{"compound": "product state of O-H* + Ru(dmpd)2 → O-Ru(dmpd)* + Hdmpd on amorphous HfO2 with 6.7 OH per nm²", "system": "H2 adsorbed, cell footprint 1.19 nm²", "method": "transition-state theory on ωB97M-V//r2SCAN+rVV10", "remark": "not checked against measurements; one patch of a glass that a learned potential made; the precursor's own reaction is doubtful", "Arrhenius desorption activation energy of the intact molecule at 250 °C [eV]": 0.27, "log10 of the molecular desorption rate constant in s⁻¹ at 150 °C": 12.3, "log10 of the molecular desorption rate constant in s⁻¹ at 250 °C": 12.9}
{"compound": "bare TiN(100)", "system": "Mo(CO)6 adsorbed on a full inhibitor layer of bis(dimethylamino)dimethylsilane (bound by SiMe2(NMe2)2 → SiC4H12N* + C2H6N*; 1.1 per nm²), less one molecule per cell,, 1.78 nm² cell", "method": "transition-state theory on r2SCAN+rVV10", "remark": "not checked against measurements; its electronic state is in doubt; with estimated vibrations", "Arrhenius desorption activation energy of the intact molecule at 250 °C [eV]": 1.81, "log10(ν_des / s⁻¹) for desorption of the intact molecule at 250 °C": 18.9, "log10 of the molecular desorption rate constant in s⁻¹ at 150 °C": -2.7, "log10 of the molecular desorption rate constant in s⁻¹ at 250 °C": 1.4, "log10 of the molecular desorption rate constant in s⁻¹ at 350 °C": 4.2}
{"compound": "bare ruthenium(10-10)", "system": "MoCl5 adsorbed on a full inhibitor layer of aniline (bound by aniline → C6H6N* + ½ H2; 3.3 per nm²), less one molecule per cell,, cell footprint 0.92 nm²", "method": "transition-state theory on r2SCAN+rVV10", "remark": "not checked against measurements; r2SCAN+rVV10's magnetism here may be an artefact; with estimated vibrations", "Arrhenius desorption activation energy of the intact molecule at 400 °C [eV]": 3.34, "log10(ν_des / s⁻¹) for desorption of the intact molecule at 400 °C": 18.8, "log10 of the molecular desorption rate constant in s⁻¹ at 250 °C": -13.4, "log10 of the molecular desorption rate constant in s⁻¹ at 400 °C": -6.2, "log10 of the molecular desorption rate constant in s⁻¹ at 550 °C": -1.7}
{"compound": "bare tungsten(110)", "system": "tris(tert-butoxy)(hydroxy)silane adsorbed on a full inhibitor layer of aniline (bound by aniline → C6H6N* + ½ H2; 2.7 per nm²), cell footprint 1.48 nm²", "method": "transition-state theory on rev-vdW-DF2//r2SCAN+rVV10", "remark": "not checked against measurements; with estimated vibrations", "Arrhenius desorption activation energy of the intact molecule at 250 °C [eV]": 0.84, "log10 of the molecular desorption rate constant in s⁻¹ at 150 °C": 9.7, "log10 of the molecular desorption rate constant in s⁻¹ at 250 °C": 11.6, "log10 of the molecular desorption rate constant in s⁻¹ at 350 °C": 12.9}